Calculated properties

[RPBE ΔSCF on r2SCAN+rVV10 geometries] clean (110) surface of molybdenum, surface Mo atom (bonded to 10 Mo, and to C of the adsorbate; 0.2 Å above the adsorbate-free surface's top heavy atom) beside reacted thiophene (rearranged), 0.89 nm⁻² coverage (remark: its lab check passed, but had no case like this; other products may be lower): binding energy Eb of the molybdenum 3d5/2 level with respect to the Fermi energy after calibration to one experimental line = 227.84 eV, Mo 3d5/2 chemical shift referenced to the substrate's own Mo 3d5/2 line = -0.06 eV